Computed values

## (101) surface of α-cristobalite SiO2 with 4.9 Q³ silanols/nm², band of the bend of OH bonded to Hf and Si (the higher in wavenumber of 2 such; one mode per cell) at the reacting site after the step Ta-O-H* + HfCl4 → Ta-O-HfCl3* + HCl (earlier: TaCl5 binds at O-H and loses Cl as HCl, then H2O replaces the grafted group's Cl with OH, releasing HCl (four times)), simulation cell of 1.6 nm²
r2SCAN+rVV10 results
remark: not checked against measurements; the product may have lower forms
IR intensity per cell with the field normal to the surface: 160 km/mol

## otherwise H-covered Si(110), band of the scissor of PH2 bonded to Ge (one mode per cell) at the reacting site after the step PH3(g) → PH2* + H* (at two bonded surface atoms (bare Ge and bare Ge)), 1.3 nm² cell
GGA-PBEsol results
remark: not checked against measurements; the product may have lower forms; rough, from few k-points
total in-plane IR intensity per cell (both components added): 27 km/mol